According to HSEsol, tetragonal RaCu2S2 (I4/mmm, No. 139) has a calculated band gap of 1.54 eV.

According to r²SCAN, orthorhombic Li2CoSi2N5 (Cmc2_1, No. 36) has a total magnetic moment per atom of 0.00 Bohr magnetons per atom.

At the r²SCAN level, TcAl2 (I4/mmm) shows a heat of formation of -0.46 eV/atom.

At the HSE06 level, Ba2GaTaO6 (Fm-3m) shows a calculated band gap of 5.52 eV.